First-principles data

Compound; Symmetry; Theory; V/N [Å³/atom]
ordered Ca0.5Sr0.5F; C2/m, no. 12; DFT (PBEsol); 21.8
ordered Hg0.2Cd0.8S0.2Se0.8; R3m, no. 160; SOGGA; 27.4
TiVCN; P4mm; DFT (r2SCAN); 9.3
Cd3Sb2S4Te2; R-3m; r2SCAN+rVV10; 24.4